Formula  Space group  Case  Theory  Remark  Result
ordered In0.5Ga0.5Se  P3m1  -  HSE06  -  calculated largest spacing between adjacent energy levels near the Fermi level 1.293 eV; calculated energy separation between the highest filled and lowest empty states 1.293 eV
AgAu4Ni  P4/mmm  -  WC  -  density of states N(E) averaged over approximately EF ± 0.4 eV 0.724 states/eV per atom
Al5AsN2PSb  Cm  -  OFR2  doubtful: it includes the strain energy of another functional's geometry  Al5N2PAs2–Al5N2PSb2 mixing energy (Imm2 endmembers as reference) 18.27 meV per atom
CdHgS3Zn  P21  -  Stillinger-Weber (force field)  -  bulk modulus K 68 GPa
AgSbS2 (silver antimony disulfide)  P4mm  (100) face, 5.5-Å-thick slab  PBEsol  -  ionization potential 5.1 eV
AlAuC2V4  P-6m2  (11-20) face, 4.3-Å-thick slab  LDA  -  work function 4.5 eV
CaScSe2  P4/nmm  neutral interstitial C, 32-atom supercell  rVV10  -  density of states N(E) averaged over approximately EF ± 0.4 eV 0.333 states/eV per atom
Al4FeGe2Sc2  I4/mmm  -  r2SCAN  -  enthalpy of formation -0.5 eV per atom
Ba2Ag4Zn3Ga  P-4m2  -  r2SCAN+SOC  -  density of states N(E) averaged over approximately EF ± 0.4 eV 0.501 states/eV per atom
orthorhombic PtSi  Pnma  Zr substituting for Pt, 1 in 16  HSE06  -  density of states N(E) averaged over approximately EF ± 0.4 eV 0.227 states/eV per atom
Ga3NP2  Imm2  -  r2SCAN  -  a-axis lattice constant 3.632 angstrom; unit-cell parameter b 10.95 angstrom; lattice parameter c 5.095 angstrom
Au4In3Pd2  -  slab cut parallel to the (001) plane, thickness ≈ 8 Å, indices referred to the ordered cell, Ga substituted for the outermost In  BEEF-vdW  -  density of states N(E) averaged over approximately EF ± 0.2 eV 0.321 states/eV per atom